DFT results

Crystal; Theory; Remark; Result; experiment
monoclinic SrAl₄O₇(110) on a cubic Si(100) substrate; r2SCAN+rVV10; -; "shortest nearest-neighbor distance across the interface 1.71 angstrom; interface dipole -1.95 eV"; -
hexagonal WC(10-10)/tetragonal BaTiO₃(100); r2SCAN+rVV10 with HSE06 band edges; this method failed a lab check: a barrier's change between two metals on one substrate; "Schottky barrier to the conduction band 1.21 eV; Schottky barrier to the valence band 2.07 eV"; -
tetragonal ZrSiS(001) on an orthorhombic GeS(001) substrate; r2SCAN+rVV10; -; "shortest nearest-neighbor distance across the interface 2.96 angstrom; interface dipole 0.633 eV"; -
tetragonal ThOTe(001)/cuprite Cu₂O(110) junction; r2SCAN+rVV10 with HSE06 band edges; -; "E_v(film) - E_v(substrate) 0.00384 eV; E_c(film) - E_c(substrate) -1.41 eV"; -
tetragonal Ti₅Te₄(100)/orthorhombic Ca₂SiO₄(010); r2SCAN+rVV10 with HSE06 band edges; this method failed a lab check: a barrier's change between two metals on one substrate; "Schottky barrier to the conduction band 1.72 eV; Schottky barrier to the valence band 4.21 eV"; -
fcc Co; r2SCAN; -; bulk elastic modulus 212 GPa; bulk modulus 187 GPa (fcc)
GaAs/In0.375Al0.125Ga0.5As0.5625P0.4375 on GaAs(001); HSE06 + spin-orbit coupling; -; "E_c(second layer) - E_c(first layer) 0.0656 eV; E_v(first layer) - E_v(second layer) 0.159 eV; computed band gap E_g of the first layer 1.30 eV; computed band gap E_g of the second layer 1.53 eV"; -
amorphous SiO₂–HfO₂ dielectric stack incorporating a layer of Bi–B–O with cation fractions of 75% Bi and 25% B; r2SCAN; a learned potential made the glass; "threshold voltage shift -0.734 V; Δt (thickness added to the stack) 2.88 angstrom; ΔE per cation vs. crystalline oxide -0.314 eV"; -
pyrite-type PdAs₂(110) on an orthorhombic KCuO₂(110) substrate; r2SCAN+rVV10; this method failed a lab check: work of separation; work of separation (WoS) 0.369 J m⁻²; -
face-centered cubic Pd(111) on a hexagonal Ru(10-11) substrate, lattice match 3; r2SCAN+rVV10; -; "work of separation (WoS) 4.80 J m⁻²; shortest nearest-neighbor distance across the interface 2.51 angstrom; contact potential V_c 0.290 eV"; -
α-W(110)/triclinic HfZrO₄(101) [baddeleyite (-101)], lattice match 3; r2SCAN+rVV10 with HSE06 band edges; this method failed a lab check: a barrier's change between two metals on one substrate; "Schottky barrier to the conduction band 1.66 eV; Schottky barrier to the valence band 3.70 eV"; -
tetragonal Ba₃In₂O₆(001) on a tetragonal BaTiO₃(110) substrate; r2SCAN+rVV10; -; "work of separation (WoS) 0.745 J m⁻²; shortest nearest-neighbor distance across the interface 2.53 angstrom; interface dipole -0.976 eV"; -
cubic antiperovskite Sr₃BiN(100) on a monoclinic TaON(100) substrate; r2SCAN+rVV10; -; "work of separation (WoS) 1.95 J m⁻²; shortest nearest-neighbor distance across the interface 1.87 angstrom; interface dipole -3.88 eV"; -
P4/nmm TaMoN(001) on Im-3m Ir3Ge7(100); r2SCAN+rVV10; -; "work of separation (WoS) 1.66 J m⁻²; shortest nearest-neighbor distance across the interface 2.78 angstrom; contact potential V_c -1.98 eV"; -
cubic CdS(110)/tetragonal BaTiO₃(100) junction; r2SCAN+rVV10 with HSE06 band edges; -; "E_v(film) - E_v(substrate) 1.56 eV; E_c(film) - E_c(substrate) 0.386 eV"; -
CuPd(110) on NaF(001) (rock salt structure); r2SCAN+rVV10 with HSE06 band edges; -; Schottky barrier to the conduction band 4.45 eV; -
Fm-3m PbTe(111) on F-43m AlP(111)A, fit 2; r2SCAN+rVV10 with HSE06 band edges; -; "E_v(film) - E_v(substrate) 0.910 eV; E_c(film) - E_c(substrate) -0.970 eV"; -
hexagonal GaN(10-10)/orthorhombic Sr₂Si(100) junction; r2SCAN+rVV10 with HSE06 band edges; -; "E_v(film) - E_v(substrate) -2.37 eV; E_c(film) - E_c(substrate) 0.0424 eV"; -
CH/PtSe₂ heterobilayer; HSE06 with r2SCAN's spin-orbit shift; -; "computed band gap E_g of the bottom layer 1.74 eV; computed band gap E_g of the top layer 4.32 eV"; -
cubic RbAu(110) on a cubic BaSnO₃(110) substrate; r2SCAN+rVV10; -; "work of separation (WoS) 1.16 J m⁻²; shortest nearest-neighbor distance across the interface 2.76 angstrom; interface dipole -2.01 eV"; -
tetragonal ZrAl₃(001) on a cubic Na₂Se(111) substrate; r2SCAN+rVV10; this method failed a lab check: work of separation; work of separation (WoS) 0.538 J m⁻²; -
spinel ZnCr₂O₄(110)/cubic GaAs(110) junction, lattice match 2; r2SCAN+rVV10 with HSE06 band edges; -; "E_v(film) - E_v(substrate) -1.53 eV; E_c(film) - E_c(substrate) 1.42 eV"; -
P63/mmc Zr(0001) on R-3c Ga2O3(0001); r2SCAN+rVV10; -; "shortest nearest-neighbor distance across the interface 2.04 angstrom; interface dipole 0.679 eV"; -
Im-3m V(111) on P63/mcm Ti5Si3(0001), fit 2; r2SCAN+rVV10; -; "work of separation (WoS) 4.87 J m⁻²; shortest nearest-neighbor distance across the interface 2.43 angstrom; contact potential V_c -0.501 eV"; -
I-4 ZnGa2Te4(100) on F-43m CdS(100); r2SCAN+rVV10 with HSE06 band edges; -; "E_v(film) - E_v(substrate) 1.34 eV; E_c(film) - E_c(substrate) 0.771 eV"; -
Mn₃Rh/a-Al₂O₃ gate stack; r2SCAN with HSE06 band edges; "a learned potential made the glass; doubtful"; Schottky barrier to the valence band 3.99 eV; -
chalcopyrite AgAlTe₂(101) on a rhombohedral Bi₂Te₃(0001) substrate; r2SCAN+rVV10; -; "work of separation (WoS) 0.210 J m⁻²; shortest nearest-neighbor distance across the interface 2.95 angstrom; interface dipole 0.202 eV"; -
orthorhombic GeS(001)/orthorhombic BiVO₄(010) junction; r2SCAN+rVV10 with HSE06 band edges; -; "E_v(film) - E_v(substrate) 2.66 eV; E_c(film) - E_c(substrate) 0.797 eV"; -
V/a-Al₂O₃ gate stack; r2SCAN with HSE06 band edges; "a learned potential made the glass; doubtful"; Schottky barrier to the valence band 4.57 eV; -
monoclinic LaTaO₄(100) on an orthorhombic perovskite YScO₃(100) substrate; r2SCAN+rVV10; -; "work of separation (WoS) 1.53 J m⁻²; shortest nearest-neighbor distance across the interface 2.27 angstrom; interface dipole -0.604 eV"; -
P63/mmc Cr2AlC(10-10) on I-42d ZnSnSb2(110); r2SCAN+rVV10 with HSE06 band edges; this method failed a lab check: a barrier's change between two metals on one substrate; "Schottky barrier to the conduction band 0.266 eV; Schottky barrier to the valence band 0.0961 eV"; -
hexagonal Cd(0001) on a tetragonal SnO₂(100) substrate; r2SCAN+rVV10; -; "shortest nearest-neighbor distance across the interface 2.26 angstrom; interface dipole -2.14 eV"; -